Computed values

Formula  Space group  Case  Method  CQ(⁶⁹Ga) [MHz]  Integrated spin magnetization in the atom's Voronoi volume [electrons]
wurtzite GaN  P63mc  Ge on Ga's site next to a vacancy of Ga, charge 0, spin 1, about C1 symmetry, nucleus: Ga with 4 N at 1.92 to 1.95 Å, 1.92 Å from the atom with the most spin, the higher in isotropic coupling's size of 2 such  r2SCAN on HSE06 geometries  10.5  -0.005